First-principles data

Si-on-C substitutional center near the interface of SiO2 with the polar basal planes of 4H-SiC, 1.1 Å deep in 4H-SiC from interface 1, SiO2 on the (0001) Si face, 4-fold Si-coordinated site by hybrid DFT (HSE06) (remark: one site in one model; one charge is only metastable; this method missed its lab check; includes rebonding) -> vertical +2 → +1 trap level referenced to the VBM of 4H-SiC 1.66 eV, reorganisation energy released in charge state +1 after vertical charge transition from +2 1.82 eV, ΔQ between the relaxed geometries of charge states +2 and +1 6.9 amu^½ Å